When Cd4Hg4TeS3Se4 (R3m) is calculated with GGA-PBEsol, the mixing energy relative to CdHgSSe and CdHgTeSe in the R3m structure is 7.109 meV/atom.
We ran PBE+D3 on Cd2Hg2TeSSe2 (Pm, #6) (remark: doubtful: it includes the strain energy of another functional's geometry) and found that its mixing energy relative to CdHgSSe and CdHgTeSe in the R3m structure is 8.275 meV/atom.